Fe17V2O4(PO4)11 (space group P1) by r2SCAN+U → lead of parallel spins over the best other order -12.5 meV per magnetic atom
MnNi3O6 (space group #146) by r2SCAN+U → lead of parallel spins over the best other order -28 meV per magnetic atom
V2Al5Ge (space group P4/mmm) by r2SCAN meta-GGA → lead of parallel spins over the best other order -38 meV per magnetic atom
La3ThW6O24 (space group P1) by HSE06 hybrid DFT (remark: the magnetic order is undecided) → lead of parallel spins over the best other order 7 meV per magnetic atom